| Compound | System | Functional | Remark | IR intensity per cell with the field normal to the surface [km/mol] |
|---|---|---|---|---|
| a-SiO₂ terminated by OH at an areal density of 4.1 nm⁻² | band of the twist of CH2 bonded to C and O (one mode per cell) at the reacting site after the step O-H* + SiMe3(OEt) → O-SiMe2(OEt)* + CH4, 1.5 nm² cell | DFT (PBEsol) | not checked against measurements; one small patch, and a learned potential made the glass; the product may have lower forms | 15 |